DFT results

Task: estimate the HISS result for an O vacancy near the interface of amorphous HfO2 on amorphous InGaZn4O7 (5.5 Å into the amorphous InGaZn4O7 from interface 1, at a site bonded to 1 In + 3 Zn) (remark: one site in one model; shallow levels aren't counted; a nearby site is lower; a lower state of another sort isn't counted; a lower structure may be missing).
Answer: stable charge with the Fermi level at the VBM of amorphous InGaZn4O7 2 e and stable charge with the Fermi level at the CBM of amorphous InGaZn4O7 0.00 e